Computed values

Formula  Space group  System  Method  Ionization energy [eV]
Au2BaP4  Fddd  (013) slab, terminated by P over P and BaAu2, from the bulk band edges  r²SCAN  4.21
AgLaSTe  R-3m  (10-17) slab, terminated by S over Te, from the bulk band edges  HSE  5.63